When PdPtAl₄ [P4/mmm] is calculated with HSE06 (remark: doubtful: it includes the strain energy of another functional's geometry), the energy of mixing from PdAl2 and PtAl2 in the Fm-3m structure is 1.377 meV/atom.